{"formula": "rhombohedral GeTe (germanium monotelluride)", "sg": "R3m", "case": "polar rhombohedral structure, in compression along [0001], other stresses relaxed", "xc": "r²SCAN", "true compressive stress (at 0.8% compressive strain) [GPa]": 0.19, "true compressive stress (at 2% compressive strain) [GPa]": 0.57, "true compressive stress (at 4% compressive strain) [GPa]": 1.27, "true compressive stress (at 6% compressive strain) [GPa]": 2.11}
{"formula": "cubic GaSb (gallium antimonide)", "sg": "F-43m", "case": "compressed along the [100] axis, cell otherwise free to relax", "xc": "r²SCAN", "true compressive stress (at 12% compressive strain) [GPa]": 5.69, "true compressive stress (at 14% compressive strain) [GPa]": 5.99, "true compressive stress (at 16% compressive strain) [GPa]": 6.15, "true compressive stress (at 18% compressive strain) [GPa]": 6.19, "true compressive stress (at 20% compressive strain) [GPa]": 6.05}